gaseous HfF2, name: hafnium difluoride by binary-encounter-Bethe (BEB) theory on G0W0 levels//ωB97X-D3(BJ) (remark: not checked against measurements; the spin-orbit correction may lower a closed shell slightly too much) → maximum total electron ionization cross section σ_max 7.18 Å², electron energy at which the ionization cross section peaks 82 eV
gaseous WF(NH2), name: amidofluorotungsten by binary-encounter-Bethe (BEB) theory on G0W0 levels//ωB97X-D3(BJ) (remark: not checked against measurements; a ground state's spin is unsure) → maximum total electron ionization cross section σ_max 10.2 Å², electron energy at which the ionization cross section peaks 72 eV
gaseous PdI, name: palladium monoiodide by binary-encounter-Bethe (BEB) theory on G0W0 levels//ωB97X-D3(BJ) (remark: not checked against measurements) → maximum total electron ionization cross section σ_max 12.4 Å², electron energy at which the ionization cross section peaks 62 eV
gaseous Sn(OH), name: hydroxotin by binary-encounter-Bethe (BEB) theory on G0W0 levels//ωB97X-D3(BJ) (remark: this method missed its lab check) → maximum total electron ionization cross section σ_max 6.73 Å²
gaseous GeH2(tBu), name: (tert-butyl)dihydridogermanium by binary-encounter-Bethe (BEB) theory on G0W0 levels//ωB97X-D3(BJ) (remark: this method missed its lab check) → maximum total electron ionization cross section σ_max 16.5 Å²
gaseous GaMe(AsH3), name: (arsine)(methyl)gallium by binary-encounter-Bethe (BEB) theory on G0W0 levels//ωB97X-D3(BJ) (remark: this method missed its lab check) → maximum total electron ionization cross section σ_max 12.8 Å²
gaseous Zr(CF3)(OMe)3, name: trimethoxo(trifluoromethyl)zirconium by binary-encounter-Bethe (BEB) theory on G0W0 levels//ωB97X-D3(BJ) (remark: not checked against measurements) → maximum total electron ionization cross section σ_max 23.9 Å², electron energy at which the ionization cross section peaks 90 eV
gaseous Te(iPr), name: isopropyltellurium by binary-encounter-Bethe (BEB) theory on Hartree-Fock orbitals with an ωB97M-V threshold (remark: this method missed its lab check; a structure keeps a stray imaginary mode) → maximum total electron ionization cross section σ_max 13.4 Å²
gaseous AsH(iPr), name: hydrido(isopropyl)arsenic by binary-encounter-Bethe (BEB) theory on G0W0 levels//ωB97X-D3(BJ) (remark: this method missed its lab check) → maximum total electron ionization cross section σ_max 13.6 Å²
gaseous Ru(acac)2(CO), name: bis(acetylacetonato)(carbonyl)ruthenium by binary-encounter-Bethe (BEB) theory on G0W0 levels//ωB97X-D3(BJ) (remark: not checked against measurements) → maximum total electron ionization cross section σ_max 42.1 Å², electron energy at which the ionization cross section peaks 80 eV
gaseous PH(NHMe)2, name: bis(methylamino)phosphine by binary-encounter-Bethe (BEB) theory on G0W0 levels//ωB97X-D3(BJ) (remark: this method missed its lab check) → maximum total electron ionization cross section σ_max 15.6 Å²
gaseous MnCp2, name: bis(cyclopentadienyl)manganese by binary-encounter-Bethe (BEB) theory on G0W0 levels//ωB97X-D3(BJ) (remark: not checked against measurements; a ground state's spin is unsure) → maximum total electron ionization cross section σ_max 29.3 Å², electron energy at which the ionization cross section peaks 74 eV